| compound | case | functional | remark | result |
|---|---|---|---|---|
| amorphous Ga-Zn mixed oxide with a molar Ga-to-Zn ratio of 5:1 | Ga atom (bonded to 5 O; 3.51 Å from the defect) at an O vacancy (charge 0; the missing O was bonded to 3 Ga; nearest metals Ga at 1.5 Å, Ga at 1.6 Å, Ga at 2.3 Å, Ga at 3.4 Å and Ga at 3.4 Å) | HSE06 on r2SCAN geometries | such values missed their lab check; a learned potential made the glass | ⁷¹Ga quadrupole coupling constant (C_Q) 13.3 MHz |
| a-InGaZnO (In:Ga:Zn = 1:4:1) | Ga atom (bonded to 4 O; 3.21 Å from the defect) at interstitial H (charge -1; as a hydroxyl; nearest metals Zn at 2.4 Å, Ga at 2.5 Å, In at 2.6 Å, Zn at 2.7 Å and Zn at 2.7 Å) | LAK on r2SCAN geometries | such values missed their lab check; a learned potential made the glass; it may ionize in a larger cell; metals trap two of the electrons, and in HSE06 such forms are almost never as stable as charge +1; the sign means little, as η is near 1 | ⁷¹Ga quadrupole coupling constant (C_Q) 13.2 MHz |
| amorphous Ga-Zn mixed oxide with a molar Ga-to-Zn ratio of 1:1 | Ga atom (bonded to 4 O; 2.98 Å from the defect) at an O vacancy (charge +2; the missing O was bonded to 2 Ga and 1 Zn; nearest metals Ga at 3.0 Å, Zn at 3.0 Å, Ga at 3.0 Å, Ga at 3.0 Å and Ga at 3.7 Å) | HSE06 on r2SCAN geometries | such values missed their lab check; a learned potential made the glass; includes a lasting rearrangement of the glass | ⁷¹Ga quadrupole coupling constant (C_Q) 16.6 MHz |
| non-crystalline Ga2O3 | Ga atom (bonded to 5 O; 3.44 Å from the defect) at an O vacancy holding one H (charge -1; as H on metal; the missing O was bonded to 3 Ga; nearest metals Ga at 1.6 Å, Ga at 1.9 Å, Ga at 2.1 Å, Ga at 3.2 Å and Ga at 3.4 Å) | HSE06 on r2SCAN geometries | such values missed their lab check; a learned potential made the glass; metals trap two of the electrons | ⁷¹Ga quadrupole coupling constant (C_Q) -19.2 MHz |
| amorphous Ga-Zn mixed oxide with a molar Ga-to-Zn ratio of 2:1 | Ga atom (bonded to 4 O; 3.68 Å from the defect) at an O vacancy (charge 0; the missing O was bonded to 2 Ga and 1 Zn; nearest metals Ga at 1.5 Å, Ga at 1.6 Å, Zn at 2.4 Å, Zn at 3.1 Å and Ga at 3.2 Å) | LAK on r2SCAN geometries | such values missed their lab check; a learned potential made the glass | ⁷¹Ga quadrupole coupling constant (C_Q) -15.1 MHz |
| amorphous In-Ga mixed oxide with a molar In-to-Ga ratio of 1:5 | Ga atom (bonded to 4 O; 2.97 Å from the defect) at interstitial H (charge -1; as H on metal; nearest metals In at 1.7 Å, Ga at 2.3 Å, Ga at 2.7 Å, Ga at 2.9 Å and Ga at 3.0 Å) | LAK on r2SCAN geometries | such values missed their lab check; a learned potential made the glass; usually not the lowest form at this charge; includes a lasting rearrangement of the glass | ⁷¹Ga quadrupole coupling constant (C_Q) -23.2 MHz |
| amorphous In-Ga-Zn oxide (In:Ga:Zn = 2:3:1) | Ga atom (bonded to 4 O; 3.66 Å from the defect) at interstitial H (charge -1; as H on metal; nearest metals Ga at 1.5 Å, Ga at 2.5 Å, Ga at 2.7 Å, In at 2.9 Å and In at 3.2 Å) | r2SCAN | such values missed their lab check; a learned potential made the glass; usually not the lowest form at this charge | ⁷¹Ga quadrupole coupling constant (C_Q) -20.0 MHz; EFG asymmetry parameter η 0.73 |
| a-InGaZnO (In:Ga:Zn = 3:2:1) | Ga atom (bonded to 4 O; 3.74 Å from the defect) at an O vacancy (charge 0; the missing O was bonded to 3 In; nearest metals In at 1.7 Å, In at 2.0 Å, In at 2.3 Å, Ga at 3.0 Å and Ga at 3.5 Å) | HSE06 on r2SCAN geometries | such values missed their lab check; a learned potential made the glass | ⁷¹Ga quadrupole coupling constant (C_Q) -17.4 MHz |